DFT results

DFT (r2SCAN) predicts that PtSn4 on InGaAs2(001) has an interface energy of 0.72 J/m².
DFT (r2SCAN) gives amorphous arsenic-antimony-tellurium (8 at.% As, 8 at.% Sb and 84 at.% Te) a static dielectric constant of 31.945.
DFT (r2SCAN) predicts that Ba2Pt2In [Immm, #71] has a field gradient Vzz (Pt) of 26.0 ×10²¹ V/m² and a field gradient's asymmetry (Pt) of 0.68.
r2SCAN+rVV10 predicts that AuSO4 [P-1] (at 300 K) has a lattice thermal conductivity of 2.6 W/(m K), an isotopically pure lattice thermal conductivity of 2.6 W/(m K), a lattice thermal conductivity in 100 nm grains of 2.1 W/(m K), a lattice thermal diffusivity of 1.3 mm²/s and a heat capacity weighted anharmonic linewidth percent of frequency of 2.2.
r2SCAN+SOC gives MgFeIn4 [Pmma, #51] a magnetic anisotropy constant of 0.099 MJ/m³ and a magnetic anisotropy energy of 0.081 meV per magnetic atom.
hybrid DFT (HSE06) predicts that an oxygen-for-bismuth substitution in Ca5Bi3F [I4/mcm, #140] (site 8h at 0.34 0.84 0) has a transition level above valence band (+1/0) of 0.14 eV, a transition level below conduction band (+1/0) of 0.28 eV, a transition level above valence band (0/-1) of 0.42 eV and a transition level below conduction band (0/-1) of 0.00 eV.
DFT (r2SCAN) predicts that CoNi2Ir [P2/m, #10] has a field gradient's asymmetry (Co) of 0.30, a field gradient Vzz (Ir) of 5.31 ×10²¹ V/m² and a field gradient's asymmetry (Ir) of 0.43.
DFT (r2SCAN) gives Ag2MgCr2O8 [Amm2] a rms displacement at 298 K (Cr, a) of 0.126 Å, a rms displacement at 298 K (Cr, b) of 0.115 Å, a rms displacement at 298 K (Cr, c) of 0.106 Å, a rms displacement at 298 K (O, a) of 0.151 Å, a rms displacement at 298 K (O, b) of 0.159 Å and a rms displacement at 298 K (O, c) of 0.138 Å.
r2SCAN+SOC predicts that HfMn6Ge6 [P6/mmm, #191] has an orbital moments (spins along c, Mn) of 0.026 μB and an orbital moments (spins along a, Mn) of 0.022 μB.
DFT (r2SCAN) predicts that SrCu2SiS4 [I-42m, #121] has a rms displacement along one axis at 0 K (Sr) of 0.047 Å, a rms displacement along one axis at 0 K (Cu) of 0.058 Å, a rms displacement along one axis at 0 K (Si) of 0.047 Å and a rms displacement along one axis at 0 K (S) of 0.053 Å.
r2SCAN+U predicts that SrMoF6 [P312, #149] has an energy above hull of 17 meV/atom.
DFT (r2SCAN) predicts that Au-197 Mossbauer data on BaSr2Au6 [P6/mmm, #191] has a quadrupole splitting (Au) of 2.88 mm/s, a field gradient Vzz (Au) of 27.0 ×10²¹ V/m² and a field gradient's asymmetry (Au) of 0.18.
DFT (r2SCAN) gives the 197Au Mössbauer spectrum of Sr2AuAl [P21/m] a quadrupole splitting (Au) of -2.47 mm/s, a field gradient Vzz (Au) of -23.3 ×10²¹ V/m² and a field gradient's asymmetry (Au) of 0.06.
r2SCAN with HSE06's shift gives amorphous Ge6Se56Te38 a computed Tauc gap of 1.144 eV and a refractive index at 1550 nm of 3.201.
DFT (r2SCAN) predicts that the 193Ir Mössbauer spectrum of Zr2Mo3Ir [P63/mmc] has a quadrupole splitting (Ir) of -2.49 mm/s, a field gradient Vzz (Ir) of -16.2 ×10²¹ V/m² and a field gradient's asymmetry (Ir) of 0.00.
r2SCAN with HSE06 band edges gives interstitial oxygen in SrHfO3 [Pnma, #62] (in the growth that favours it most) (remark: further charges may be stable) a formation energy with Fermi level in mid gap of 1.66 eV.
r2SCAN+SOC predicts that Mn2FeAl [P4mm, #99] has an orbital moments (spins along c, Fe) of 0.052 μB and an orbital moments (spins along a, Fe) of 0.056 μB.
DFT (r2SCAN) gives CaIrAs [Cmcm, #63] a field gradient Vzz (Ir) of 11.8 ×10²¹ V/m² and a field gradient's asymmetry (Ir) of 0.67.
DFT (r2SCAN) predicts that YbCuSb2 [P4/nmm, #129] has a width of hyperbolic range of 0.00 eV.
DFT (r2SCAN) predicts that HfZrPt4Zn2 [P4/mmm, #123] has a field gradient Vzz (Pt) of -8.83 ×10²¹ V/m² and a field gradient's asymmetry (Pt) of 0.17.
r2SCAN with HSE06 band edges gives K on Ba's site in BaSn2O3 [C2/c] (in the growth that favours it most) a formation energy with Fermi level in mid gap of -0.07 eV.
DFT (r2SCAN) predicts that Cs2PdIrO6 [P-3m1, #164] has a field gradient Vzz (Ir) of -2.45 ×10²¹ V/m² and a field gradient's asymmetry (Ir) of 0.00.
DFT (r2SCAN) gives Ca4SnAs [P4/mmm] a states at the Fermi level of 0.26 per eV per atom.
r2SCAN+rVV10 with HSE06 band edges gives a niobium-for-titanium substitution in alpha-TiNI [Pmmn, #59] (in equilibrium with the phases into which the crystal would decompose) (remark: further charges may be stable) a formation energy with Fermi level in mid gap of -0.37 eV.
r2SCAN+rVV10 gives Cr(110) covered by CoAl(110) a work of separation of 5.20 J/m².
r2SCAN with HSE06 band edges predicts that a niobium-on-gallium antisite in Sr2GaNbO6 [I4/m, #87] (remark: further charges may be stable) has an emission width at 300 K (hole capture at charge +1) of 0.64 eV.
DFT (r2SCAN) gives Au-197 Mossbauer data on LaMg2AuIn [I4mm, #107] a quadrupole splitting (Au) of -0.62 mm/s, a field gradient Vzz (Au) of -5.84 ×10²¹ V/m² and a field gradient's asymmetry (Au) of 0.00.
r2SCAN+SOC predicts that CrTiS3 [R-3] has a magnetic anisotropy constant of -0.023 MJ/m³ and a magnetic anisotropy energy of -0.0063 meV per magnetic atom.
DFT (r2SCAN) gives a neutral missing silicon atom in β-Mn3Al9Si (Si-rich) a unrelaxed formation energy of 2.29 eV.
DFT (r2SCAN) predicts that Mg8RuAu2 [Immm, #71] has a quadrupole coupling size (Au) of 47.8 MHz and a highest NQR line (Au) of 26.6 MHz.
DFT (r2SCAN) gives Ti0.9Sm0.1O1.95 on top of Si (remark: a learned potential made the glass; this method failed its lab check) an insulator density of 3.687 g/cm³ and an insulator's optical permittivity of 4.392.
DFT (r2SCAN) gives HfIr2Al3 [Pmc21, #26] a field gradient's asymmetry (Hf) of 0.89.